Simulation summary

crystal & space group & case & theory & remark & result \\
\hline
YCuS2 & Pnma & S vacancy, site 4c at 0.3 0.25 0.26, in the growth that favours it most & r2SCAN with HSE06 band edges & further charges may be stable & formation energy at the VBM for charge state +2 0.65 eV; formation energy at the VBM for charge state +1 2.06 eV; formation energy at the VBM for charge state 0 3.27 eV; formation energy at the VBM for charge state -1 6.00 eV; formation energy at the VBM for charge state -2 8.98 eV \\
ScAg2In & Fm-3m, no. 225 & (111) face, top layer Ag, then In & r2SCAN & - & work function 3.8 eV \\
4H-carborundum & - & Li_C center, site 2a at 0 0 0.19 & HSE06 & further charges may be stable & spectral width of the emission at T = 300 K (e⁻ capture, initial q = +2) 0.46 eV \\
Bi2O(SO4)2 & P-1, no. 2 & (010) face, top layer O, then half a layer of O, half a layer of O and Bi & r2SCAN & - & specific surface energy 0.5 J/m2 \\